Task: estimate the HISS result for a substitutional Cd impurity at the Si site in zinc-blende SiGe (ordered compound, not a random alloy, M$_{tot}$(q = 0) = 2 μB, M$_{tot}$(q = -1) = 1 μB) (remark: the spin is unsure; this method missed its lab check).
Answer: (0/-) CTL above the VBM 0.39 eV and (0/-) CTL below the CBM 0.96 eV

Task: estimate the PBEsol + Boltzmann transport with a constant mean free path result for YNiGa (space group Pnma) (r2SCAN cell and atomic positions, with c > a > b) (remark: the same calculation in r2SCAN missed its lab check).
Answer: apparent carrier concentration from the magnitude of the mean Hall coefficient at 295 K 2.44 ×10²² cm⁻³ and ratio of Hall mobility to mean free path (in nm) at 295 K 1.62 cm² V⁻¹ s⁻¹

Task: estimate the HSE06-D3(BJ) on r2SCAN+rVV10 geometries result for R-stacked bilayer MoS$_2$ sliding from the AbA BcB to the AbA CaC configuration (P = 8 GPa along the layer normal, ABC notation starting at the bottom, uppercase for anion sites) (remark: not checked against measurements).
Answer: change in the electrostatic potential rise from the vacuum below to the vacuum above 270.8 mV and switchable out-of-plane polarization P_2D (half the absolute change in dipole per area) 1.199 pC/m

Q: What does HSE give for a near-interface Ga dangling bond with three N back-bonds at Si$_3$N$_4$ on both polar faces of Al$_{0.25}$Ga$_{0.75}$N (0.6 Å into the Al0.25Ga0.75N from interface 1, the metal face, (0001), of Al0.25Ga0.75N against Si3N4, total charge 0, reaction: Ga• + H2 → Ga-H + H) (remark: one path at one site in one model; the released atom ends up bonded, not free; an end point may not be fully relaxed; more than one step, with one saddle converged; not checked against measurements)?
A: The reverse barrier is 0.10 eV.